Within r²SCAN+rVV10, the reaction O-H* + (O)2BCl* → (O)3B* + HCl (later ligand exchange; following O-H* + BCl3 → O-BCl2* + HCl and then O-H* + O-BCl2* → (O)2BCl* + HCl; the grafted B is bonded to two O of the surface) on a-SiO2 with 4.1 OH/nm² (1.45 nm² supercell) (remark: may be largely strain; one patch of a glass that a learned potential made) is found to have a r(B-O), bond formed, in the product geometry of 1.39 Å.